Simulation summary

Compound  Symmetry  System  Theory  Result
Sr8Cu7Pd  P-6m2  far pair  HSE06 hybrid DFT  mean density of states in a window of roughly ±0.4 eV centred on E_F 0.491 states/eV per atom
tantalum manganese telluride TaMnTe₂  -  neutral vacant Te site (4-fold site) in a sheet, supercell of 32 atoms  r2SCAN meta-GGA  mean density of states in a window of roughly ±0.4 eV centred on E_F 0.576 states/eV per atom; near-E_F spin polarization -9.25 %; total magnetic moment per cell 13.72 Bohr magnetons; maximum site-projected spin moment 3.019 Bohr magnetons
TiRh4Zn2Al  P4/mmm  V substituting for Ti, 1 in 4  optB88-vdW  mean density of states in a window of roughly ±0.4 eV centred on E_F 0.274 states/eV per atom
La3TiPd12  P4/mmm  -  r2SCAN meta-GGA  mean density of states in a window of roughly ±0.4 eV centred on E_F 0.268 states/eV per atom
Nb-Ru-Cu compound NbRuCu  I4mm, #107  substitutional Ta on the Nb site, 1 in every 9 substituted  DFT (PBEsol)  mean density of states in a window of roughly ±0.4 eV centred on E_F 0.698 states/eV per atom
As3 S1 Sc4  Cmmm, #65  -  DFT (PBEsol)  mean density of states in a window of roughly ±0.4 eV centred on E_F 0.256 states/eV per atom
Nb1 Pb1 Sn2 Ti2 Zr3  Amm2, #38  -  OFR2  mean density of states in a window of roughly ±0.4 eV centred on E_F 0.711 states/eV per atom
Rh-Pt-In compound RhPt₅In₂  Pbam, #55  substitutional Ir on the Rh site, 1 in every 4 substituted  HSE06 hybrid DFT  mean density of states in a window of roughly ±0.4 eV centred on E_F 0.578 states/eV per atom
S9 Se1 Ta2 W3  R3m, #160  neutral vacant W site (site 1 of 3), supercell of 45 atoms  r2SCAN+rVV10  mean density of states in a window of roughly ±0.4 eV centred on E_F 0.363 states/eV per atom
hafnium tantalum tungsten carbide HfTa₂WC₄  Cm, #8  -  vdW-DF2  mean density of states in a window of roughly ±0.4 eV centred on E_F 0.352 states/eV per atom
Sc-Pd-Au compound Sc₂Pd₅Au₅  C2/m, #12  substitutional Cd on the Au site (next to 4 Au, 6 Pd and 2 Sc), 1 in every 15 substituted  HSE12s  mean density of states in a window of roughly ±0.4 eV centred on E_F 0.252 states/eV per atom
cobalt magnesium silicide Co₂MgSi  Immm, #71  -  DFT-LDA  mean density of states in a window of roughly ±0.4 eV centred on E_F 0.529 states/eV per atom